Simulation summary

crystal & space group & functional & resistivity times mean free path along worst axis [×10⁻¹⁶ Ω m²] \\
\hline
AlC2GeHf4 & P-6m2, No. 187 & r2SCAN & 23.1 \\
AlBaPd & Pbcm, No. 57 & r2SCAN & 60.9 \\
Au6GaSnSr2 & Pmmn, No. 59 & r2SCAN & 26.3 \\
Co4Ge6In & I-42m, No. 121 & r2SCAN & 30.5 \\